Calculated properties

PBEsol run on SiC [Imm2], (010) biaxial strain, ε = +2.25% finished: calculated minimum direct band gap = 1.549 eV [measured: unstrained SiC (cubic, F-43m): smallest direct gap 6.0 eV (300 K)]